Mg7FeSi4O16 in P-1 / r2SCAN+U / density-of-states mass of conduction electrons: 5.9 mₑ / effective DOS Nc (T = 300 K): 3.6e+20 cm⁻³ / energy difference from the first conduction band to the next with the same spin: 0.25 eV / E_CBM(opposite spin) − E_CBM: 0.25 eV / hole DOS effective mass: 13 mₑ / hole effective density of states (Nv) at room temperature: 1.1e+21 cm⁻³
Sc4GeAs2Se in P2/m / DFT-r2SCAN / shortest Sc–As distance: 2.70 Å / shortest Sc–Ge distance: 2.72 Å / shortest Sc–Se distance: 2.76 Å
LaScNpO6 in P-31c / r2SCAN+U / depth of the opposite-spin VBM below the overall VBM: 0.17 eV / CBM offset between the two spin channels: 0.13 eV
TmN in Fm-3m / DFT-r2SCAN / bulk modulus divided by modulus of rigidity: 1.26 / vl: 5.91 km/s / transverse sound velocity: 3.67 km/s / Debye-averaged speed of sound: 4.04 km/s / θ_Debye: 503 K / κ_min: 1.3 W m-1 K-1
Ca3Ni8Ag in R3m / r2SCAN + spin-orbit coupling / anisotropy constant K: 0.056 MJ/m³ / anisotropy energy E_ani: 0.0075 meV per magnetic atom / spin magnetization μ₀M: 0.16 T
Ce3Ni2Ga2 in Pbcm / DFT-r2SCAN / Vzz(Ni): 9.34 ×10²¹ V/m² / EFG asymmetry parameter η at the Ni site: 0.09 / magnitude of the Ni quadrupole coupling constant: 36.6 MHz / Ni NQR frequency ν_NQR (highest line): 18.3 MHz
Na2BiGaBr6 in R3 / r2SCAN+rVV10 shifted to the HSE06 gap / static refractive index n(0): 2.12 / clamped-ion dielectric permittivity ε(∞): 4.48 / 589 nm refractive index: 2.27 / optical anisotropy Δn in the long-wavelength limit: 0.010 / optical birefringence at 589 nm: 0.011 / Abbe number: 7.8
RbK3Mo2O8 in P-3m1 / DFT-r2SCAN / density-of-states mass of conduction electrons: 7.4 mₑ / effective DOS Nc (T = 300 K): 5.1e+20 cm⁻³ / spacing of the two lowest CBs: 0.01 eV / hole effective mass: 9.4 mₑ / hole DOS effective mass: 24 mₑ / hole effective density of states (Nv) at room temperature: 2.9e+21 cm⁻³
Mn3Pd2Au6 in C2/m / DFT-r2SCAN / Vzz(Pd): 5.88 ×10²¹ V/m² / EFG asymmetry parameter η at the Pd site: 0.07 / magnitude of the Pd quadrupole coupling constant: 93.9 MHz / Pd NQR frequency ν_NQR (highest line): 28.1 MHz
K7O2I2Cl in I4/mmm / r2SCAN+rVV10 / Vzz(O): 0.135 ×10²¹ V/m² / EFG asymmetry parameter η at the O site: 0.00 / magnitude of the O quadrupole coupling constant: 0.083 MHz / O NQR frequency ν_NQR (highest line): 0.025 MHz / Vzz(I): -0.53 ×10²¹ V/m² / EFG asymmetry parameter η at the I site: 0.00
NaSr2CrF8 in P21/c / r2SCAN+U / splitting between the top valence band and the next same-spin band: 0.00 eV / splitting between the highest spin-up and highest spin-down valence states: 1.92 eV
NaPuMoO4(SO4) in I-4 / r2SCAN+U / atomic volume: 13 A^3/atom